Relaxed structures from a DFT study of a free-standing (-111) film of 3 cation layers cut from monoclinic (P21/c) HfO2; with 4 × (O replaced by 2 F) on each face per 44 Å² cell

They can include metastable forms, forms that only their symmetry keeps from distorting, and reference structures, such as a clean host or a free molecule. Many lattices were held, and may come from another functional. Learned potentials proposed many of the starting structures, and made any amorphous part.

A film (16 F, 12 Hf and 16 O atoms), relaxed in r2SCAN+rVV10:
44
Lattice="6.6928 0 0 3.2212 6.5086 0 0 0 25.4" pbc="T T F"
F 3.726 4.343 7.004
F 1.587 1.88 7.817
F 4.034 1.069 8.137
F 5.649 5.683 8.223
F 8.335 4.521 8.472
O 5.5 3.307 8.855
Hf 3.767 4.553 8.862
O 0.163 0.06 9.087
Hf 2.103 0.895 9.356
Hf 5.458 1.426 9.514
F 3.276 2.646 9.788
Hf 6.906 4.304 9.872
F 7.289 6.414 10.182
O 7.367 2.284 10.261
O 5.111 5.274 10.487
F 2.32 4.666 10.776
O 5.182 1.801 11.472
O 2.335 1.074 11.808
O 6.901 4.172 12.007
Hf 7.106 1.97 12.377
Hf 5.334 5.575 12.494
O 3.42 6.463 12.587
O 4.028 4.014 12.813
Hf 8.808 4.902 12.906
Hf 3.814 1.998 13.023
O 7.24 6.305 13.393
O 1.891 2.894 13.592
O 5.738 2.168 13.929
F 5.128 5.81 14.624
O 9.029 5.203 14.913
O 3.553 1.685 15.138
F 6.852 4.063 15.219
Hf 7.235 6.173 15.528
F 0.951 1.322 15.612
Hf 5.461 2.542 15.886
Hf 2.124 3.073 16.044
O 4.063 3.908 16.314
O 5.42 0.662 16.545
Hf 3.68 5.924 16.538
F 5.804 5.956 16.928
F 8.49 4.794 17.176
F 6.886 2.897 17.263
F 2.639 2.087 17.582
F 3.719 6.137 18.396
